DFT results

the reactant complex of the gas-phase reaction Si(CH3)3(NHSi(CH3)3) + HOSiH2OSiH2OH → Si(CH3)3(OSiH2OSiH2OH) + Si(CH3)3(NH2) (singlet; second reactant: a molecular model of a pair of neighbouring silanols; surface modeled: silica) was studied in ωB97X-D3(BJ), where its molar entropy at 298 K and 1 bar referenced to the isolated reactants equals -198.0 J/(mol K) and its total Hirshfeld charge of the reactant 1 fragment equals 0.09 e.
the encounter complex of Al(CH3)2Cl and SiH2 preceding the gas-phase insertion that yields Al(SiH2Cl)(CH3)2 (spin-zero state) was studied in ωB97X-D3(BJ), where its molar entropy at 298 K and 1 bar referenced to the isolated reactants equals -167.2 J/(mol K), its Al–H distance for the extra bond between the two reactants equals 1.76 Å, its Mayer bond order of the extra aluminum–hydrogen bond connecting the two reactant fragments equals 0.40, its C–Si distance for the extra bond between the two reactants equals 2.05 Å, its Mayer bond order of the extra carbon–silicon bond connecting the two reactant fragments equals 0.75 and its total Hirshfeld charge of the reactant 1 fragment equals 0.07 e.
Within ωB97X-D3(BJ), the product-side complex on the gas-phase pathway from Al(CH3)3 + Si(NH2)(OSiH3)3 to Al(CH3)2(NH2) + Si(CH3)(OSiH3)3 (singlet; second reactant: a molecular model of an amino group on oxide; surface modeled: silicon oxynitride) is found to have a molar entropy at 298 K and 1 bar referenced to the isolated reactants of -235.4 J/(mol K), an Al–O distance for the extra bond between the two reactants of 1.88 Å, a Mayer bond order of the extra aluminum–oxygen bond connecting the two reactant fragments of 0.57 and a total Hirshfeld charge of the reactant 1 fragment of 0.05 e.
a reaction intermediate (MoOF4 + BH3 → MoH(BH2O)F4, addition, gas phase) (spin multiplicity 1, containing both the breaking and the forming bonds) was studied in ωB97X-D3(BJ), where its molar entropy at 298 K and 1 bar referenced to the isolated reactants equals -143.4 J/(mol K), its Mo–B distance for the extra bond between the two reactants equals 2.44 Å, its Mayer bond order of the extra molybdenum–boron bond connecting the two reactant fragments equals 0.28 and its total Hirshfeld charge of the reactant 1 fragment equals 0.12 e.
Within ωB97X-D3(BJ), an intermediate of the gas-phase ligand exchange WH2Cp2 + AlCl3 → WH2CpCl + AlCpCl2 (spin multiplicity 1, containing both the breaking and the forming bonds) is found to have a molar entropy at 298 K and 1 bar referenced to the isolated reactants of -177.3 J/(mol K) and a total Hirshfeld charge of the reactant 1 fragment of 0.27 e.
an intermediate species in the gas-phase formation of SiH3SiHCl2 from SiH2Cl2 and SiH2 via insertion (singlet state, off-pathway, with both old and new bonds present) was studied in ωB97X-D3(BJ), where its molar entropy at 298 K and 1 bar referenced to the isolated reactants equals -157.8 J/(mol K), its Si–H distance for the extra bond between the two reactants equals 1.94 Å, its Mayer bond order of the extra silicon–hydrogen bond connecting the two reactant fragments equals 0.24 and its total Hirshfeld charge of the reactant 1 fragment equals -0.07 e.
the pre-reaction complex of the gas-phase reaction MoOF4 + Si(OH)(OSiH3)3 → MoO(OH)F3 + SiF(OSiH3)3 (singlet; second reactant: a molecular model of a lone silanol; surface modeled: silica) was studied in ωB97X-D3(BJ), where its molar entropy at 298 K and 1 bar referenced to the isolated reactants equals -181.5 J/(mol K) and its total Hirshfeld charge of the reactant 1 fragment equals -0.07 e.
Within ωB97X-D3(BJ), a gas-phase ligand-exchange intermediate (reactants HfF4 + AlH(CH3)2, products HfHF3 + Al(CH3)2F) (spin multiplicity 1, containing both the breaking and the forming bonds) is found to have a molar entropy at 298 K and 1 bar referenced to the isolated reactants of -161.4 J/(mol K), a Hf–Al distance for the extra bond between the two reactants of 3.02 Å, a Mayer bond order of the extra hafnium–aluminum bond connecting the two reactant fragments of 0.17 and a total Hirshfeld charge of the reactant 1 fragment of -0.05 e.